With PBEsol+SOC, we obtain for MnSi4 (Im-3m) a net magnetic moment μ of 0.19 μ_B/atom. Calculations on PbAlMn (I4mm, no. 107) with LDA+SOC yield a net magnetic moment μ of 0.96 μ_B/atom. With DFT-LDA, we obtain for CuNiO2 (C2/m) (-0.5% biaxial strain in the (001) plane) a net magnetic moment μ of 0.24 μ_B/atom. With DFT-LDA, we obtain for RhTi₃ (Fm3̄m, no. 225) (remark: not the ground state) a net magnetic moment μ of 0.00 μ_B/atom. With r²SCAN+D4, we obtain for CuC₄N₂H₄Cl₂ (C2/m, no. 12) (at 1.5 gigapascals) a net magnetic moment μ of 0.08 μ_B/atom. With HSE, we obtain for vanadium(II) selenide (P6₃/mmc, no. 194) ((0001) biaxial strain, ε_∥ = -2.4%, ε_⊥ = 0) (remark: not the ground state) a net magnetic moment μ of 1.50 μ_B/atom. Calculations on AlNiFeTa (F4̄3m, no. 216) with LDA+SOC yield a net magnetic moment μ of 0.00 μ_B/atom. With r²SCAN, we obtain for NiPtAu2 (P2/m) a net magnetic moment μ of 0.27 μ_B/atom. With PBEsol+SOC, we obtain for dimanganese arsenide (P4/nmm, no. 129) (keeping the Mn₂Sb lattice) a net magnetic moment μ of 1.77 μ_B/atom. Calculations on RuLaBa₂O₆ (P1̄, no. 2) (at 8 gigapascals) with vdW-DF-cx (remark: not the ground state) yield a net magnetic moment μ of 0.30 μ_B/atom. Calculations on TbNaO₂ (I4₁/amd, no. 141) with HISS yield a net magnetic moment μ of 1.50 μ_B/atom. With GGA-PBEsol, we obtain for NiCu₂Ir₂ (R3̄m, no. 166) (keeping the Ir₂Cu₂Pd lattice) a net magnetic moment μ of 0.06 μ_B/atom.